Calculated properties

At the binary-encounter-Bethe (BEB) theory on Hartree-Fock orbitals with an ωB97M-V threshold level, gaseous AlOCl2 (name: dichlorooxoaluminium) (remark: this method missed its lab check) shows a peak total electron-impact ionisation cross-section of 9.29 Å². According to binary-encounter-Bethe (BEB) theory on G0W0 levels//ωB97X-D3(BJ), gaseous CuCp(OH2) (name: aqua(cyclopentadienyl)copper) (remark: not checked against measurements) has a peak total electron-impact ionisation cross-section of 19.5 Å² and an electron energy E_max at peak ionization cross section of 84 eV.